Computed values

* Cs3(SO4)F (space group P-43m): HSE heat of formation -2.08 eV per atom
* Na2VS2F (space group P-3m1): r²SCAN maximum spin polarization of the current over all directions 0.0 %, largest altermagnetic band splitting 0.00 eV, average AM spin splitting 0.000 eV
* orthorhombic LuGaO3: DFT-LDA optical dielectric constant 4.57, lowest optical phonon frequency at Γ 78 cm-1, max. Gamma-point phonon frequency (incl. LO/TO splitting) 673 cm-1
* Na2HgPdF6 (space group P2_1/c): r²SCAN calculated lowest direct bandgap 1.63 eV
* Sc2NiB2 (space group Immm): r²SCAN incompressibility 154 GPa
* GdOI (space group Pmmn): GGA-PBE heat of formation -2.62 eV per atom
* KCuS (space group Cmcm): r2SCAN+rVV10 heat of formation -0.82 eV per atom
* KNaTe5 (space group Cmcm): HSE calculated bandgap energy 0.36 eV